Calculated properties

Calculations on an N vacancy close to the interface between SiO₂ and the underlying Si₃N₄ (interface 2, depth 6.2 Å into a-Si₃N₄, 3 silicon neighbors) with r²SCAN (remark: one site in one model; a metastable level in HSE06; the glass itself may hold the carrier; includes a wider rearrangement of the stack; not converged with the cell's size; the same calculation in HSE06 missed its lab check) yield a Fermi level above the amorphous Si₃N₄ VBM at which charge states +3 and +2 have equal formation energy of 0.21 eV.